DFT results

HfZr2SiO8 (space group P-4m2) was studied in DFT-PBE, where its calculated energy gap equals 1.64 eV.
Within DFT-PBEsol, hexagonal-diamond Ge (space group P63/mmc) (uniaxially strained by +2.4% along [11-20]) is found to have a calculated energy gap of 0.00 eV.
monoclinic TiSn3S4Se4 (space group Cm) (uniaxially strained by -1.5% along [100]) was studied in DFT-HSE06, where its calculated energy gap equals 0.67 eV.
NaCl-type LiBr was studied in GW (G0W0 from PBE), where its calculated energy gap equals 7.39 eV. When it is measured, the band gap is 7.6 eV (NaCl structure).
Within DFT-HSE06, trigonal ordered Ga0.5Al0.5As0.5Sb0.5 (space group P3m1) is found to have a calculated energy gap of 0.83 eV.
Within HSE06@PBE, antiperovskite Na3OCl is found to have a calculated energy gap of 3.56 eV.
Si2GeO6 (space group C2) (-2% biaxial strain in the (001) plane) was studied in DFT-HSE06, where its calculated energy gap equals 6.56 eV.
tetragonal CdSnO2 (space group P4mm) was studied in DFT-PBE, where its calculated energy gap equals 0.52 eV.
tetragonal ordered MgHf0.5Zr0.5O3 (space group P4/mmm) was studied in HSE06@PBE, where its calculated energy gap equals 2.10 eV.
Within DFT-HSE06, tetragonal MgFe2O4 (space group I41/amd) (uniaxially strained by -2.4% along [100]) is found to have a calculated energy gap of 2.70 eV.
Within DFT-PBEsol, tetragonal Li2VSbO6 (space group P4/m) is found to have a calculated energy gap of 0.39 eV.
wurtzite AlN was studied in DFT-HSE06, where its calculated energy gap equals 5.56 eV. Measurements on it find a band gap of 6.0 eV (direct).